| Compound | System | Theory | Remark | ΔE_rem (minimum over sites found, any ligands supplied by the surface) [eV] |
|---|---|---|---|---|
| initially unpassivated ruthenium (10-10) surface with chlorine adsorbed to an areal density of 6.5 atoms/nm² | removal of one surface atom as Ru(g), simulation cell with a 0.92 nm² cross-section parallel to the surface | r²SCAN+rVV10 | not checked against measurements; an upper bound; its electronic state is in doubt; r2SCAN+rVV10's magnetism here may be an artefact | 7.57 |
| GaN(10-10), with one F on each top Ga and one H on each top N, after adsorbing 2.0 HF per nm² | removal of one surface atom as NH3(g), 0.99 nm² cell | rev-vdW-DF2//r²SCAN+rVV10 | not checked against measurements; an upper bound | 2.56 |
| Ir(111) + 0.25 ML O (fcc hollow, 2×2) + 11.8 F/nm² | removal of one surface atom as IrF3(g), simulation cell with a 1.02 nm² cross-section parallel to the surface | r²SCAN+rVV10 | not checked against measurements; a rebuilt layer, which a real surface needn't reach; an upper bound; r2SCAN+rVV10's magnetism here may be an artefact | 3.85 |
| H-terminated Ge(100)-(2×1) (one H on each dimer atom) after adsorption of 18.8 O per nm² | removal of one surface atom as Ge(g), simulation cell with a 1.28 nm² cross-section parallel to the surface | r²SCAN+rVV10 | not checked against measurements; a rebuilt layer, which a real surface needn't reach; an upper bound | 5.53 |
| 6.5 O atoms nm⁻² on initially bare Si0.5Ge0.5(100) with p(2×2) buckled dimers | removal of one surface atom as Si(g), simulation cell with a 1.23 nm² cross-section parallel to the surface | rev-vdW-DF2//r²SCAN+rVV10 | not checked against measurements; a rebuilt layer, which a real surface needn't reach; an upper bound; one random arrangement of the alloy | 5.76 |
| HF-treated Al2O3(1-102) (alpha phase, bare before treatment, 6.6 molecules adsorbed per nm²) | removal of one surface atom as AlF3(g), simulation cell with a 1.22 nm² cross-section parallel to the surface | RPBE//r²SCAN+rVV10 | not checked against measurements; an upper bound | 3.12 |
| initially bare diamond(100), with symmetric dimers (2×1), after adsorbing 4.0 HF per nm² | removal of one surface atom as CF4(g), 1.01 nm² cell | HSE06//r²SCAN+rVV10 | not checked against measurements; an upper bound; r2SCAN+rVV10's magnetism here may be an artefact | 12.82 |
| initially bare GaAs(110), after adsorbing 8.9 Br per nm² | removal of one surface atom as GaBr3(g), 1.35 nm² cell | r²SCAN+rVV10 | not checked against measurements; a rebuilt layer, which a real surface needn't reach; an upper bound | 0.96 |
| reconstructed hydroxylated tetragonal SrTiO3(001) with SrO termination, μ2-OH bridging two Sr plus lattice OH, after adsorption of 6.6 HF/nm² | removal of one surface atom as H2O(g), simulation cell with a 1.21 nm² cross-section parallel to the surface | rev-vdW-DF2//r²SCAN+rVV10 | not checked against measurements; a rebuilt layer, which a real surface needn't reach; an upper bound | 0.79 |
| H-covered 4H-SiC(11-20) (bare starting surface, 18.6 H nm⁻²) | removal of one surface atom as SiH4(g), simulation cell with a 1.07 nm² cross-section parallel to the surface | r²SCAN+rVV10 | not checked against measurements; a rebuilt layer, which a real surface needn't reach; an upper bound | 3.15 |
| fluorinated monoclinic HfO2(001), with 7.6 bridging F per nm², after replacing 5.7 O per nm² by 2 F each | removal of one surface atom as HfF4(g), 1.05 nm² cell | rev-vdW-DF2//r²SCAN+rVV10 | not checked against measurements; an upper bound; the starting surface has a lower form | 2.79 |
| initially unpassivated aluminum (100) surface with nitrogen adsorbed to an areal density of 9.4 atoms/nm² | removal of one surface atom as Al(g), simulation cell with a 1.27 nm² cross-section parallel to the surface | RPBE//r²SCAN+rVV10 | not checked against measurements; a rebuilt layer, which a real surface needn't reach; an upper bound | 3.97 |
| InP(110) surface carrying 2.7 adsorbed chlorine atoms per nm², with no adsorbates beforehand | removal of one surface atom as PCl3(g), simulation cell with a 1.47 nm² cross-section parallel to the surface | HSE06//r²SCAN+rVV10 | not checked against measurements; a rebuilt layer, which a real surface needn't reach; an upper bound | 3.66 |
| initially unpassivated silver (111) surface with bromine adsorbed to an areal density of 10.4 atoms/nm² | removal of one surface atom as Ag(g), simulation cell with a 0.86 nm² cross-section parallel to the surface | r²SCAN+rVV10 | not checked against measurements; a rebuilt layer, which a real surface needn't reach; an upper bound | 3.61 |
| hydroxyl-terminated bixbyite Y2O3(111) (3.1 bridging OH nm⁻²) with an additional 2.1 HCl nm⁻² adsorbed | removal of one surface atom as H2O(g), simulation cell with a 1.94 nm² cross-section parallel to the surface | r²SCAN+rVV10 | not checked against measurements; a rebuilt layer, which a real surface needn't reach; an upper bound | 2.17 |
| rearranged form of α-cristobalite SiO2(101) with NH2, after adsorbing 4.9 HCl per nm² | removal of one surface atom as H2O(g), 1.63 nm² cell | r²SCAN+rVV10 | not checked against measurements; an upper bound; the surface is metastable, as it has a lower form | 6.11 |
| reconstructed amorphous Si3N4 containing F and NH, after substituting 3 F for each of 3.4 N per nm² | removal of one surface atom as SiF4(g), simulation cell with a 1.16 nm² cross-section parallel to the surface | r²SCAN+rVV10 | not checked against measurements; a rebuilt layer, which a real surface needn't reach; an upper bound; one patch of a glass that a learned potential made | 2.98 |
| initially unpassivated tungsten (110) surface with sulfur adsorbed to an areal density of 3.5 atoms/nm² | removal of one surface atom as W(g), simulation cell with a 0.85 nm² cross-section parallel to the surface | r²SCAN+rVV10 | not checked against measurements; an upper bound | 9.84 |
| Si(111) slab with F surface coverage of 10.4 atoms per square nanometre, built from the bare (2×2) surface with adatoms and rest atoms | removal of one surface atom as SiF4(g), simulation cell with a 1.53 nm² cross-section parallel to the surface | rev-vdW-DF2//r²SCAN+rVV10 | not checked against measurements; a rebuilt layer, which a real surface needn't reach; an upper bound | 1.96 |
| HCl-treated MoO3(010) (alpha phase, bare before treatment, 5.4 molecules adsorbed per nm²) | removal of one surface atom as H2O(g), simulation cell with a 1.29 nm² cross-section parallel to the surface | rev-vdW-DF2//r²SCAN+rVV10 | not checked against measurements; a rebuilt layer, which a real surface needn't reach; an upper bound; the slab may be too thin | 3.74 |
| bare TaN(100) in the cubic structure following oxygen adsorption, 10.4 × 10¹⁴ cm⁻² O added | removal of one surface atom as Ta(g), simulation cell with a 0.77 nm² cross-section parallel to the surface | rev-vdW-DF2//r²SCAN+rVV10 | not checked against measurements; a lower structure may exist; a rebuilt layer, which a real surface needn't reach; an upper bound; r2SCAN+rVV10's magnetism here may be an artefact; the slab may be too thin; the starting surface has a lower form | 10.18 |
| rearranged bare C54-TiSi2(001) carrying 30.6 adsorbed F per nm² | removal of one surface atom as SiF4(g), simulation cell with a 1.57 nm² cross-section parallel to the surface | RPBE//r²SCAN+rVV10 | not checked against measurements; a rebuilt layer, which a real surface needn't reach; an upper bound | -1.12 |
| initially unpassivated palladium (111) surface with oxygen adsorbed to an areal density of 7.6 atoms/nm² | removal of one surface atom as PdO(g), simulation cell with a 0.79 nm² cross-section parallel to the surface | RPBE//r²SCAN+rVV10 | not checked against measurements; a rebuilt layer, which a real surface needn't reach; an upper bound; its electronic state is in doubt; r2SCAN+rVV10's magnetism here may be an artefact | 3.31 |
| initially unpassivated molybdenum (211) surface with sulfur adsorbed to an areal density of 4.1 atoms/nm² | removal of one surface atom as Mo(g), simulation cell with a 0.97 nm² cross-section parallel to the surface | rev-vdW-DF2//r²SCAN+rVV10 | not checked against measurements; an upper bound; r2SCAN+rVV10's magnetism here may be an artefact | 7.55 |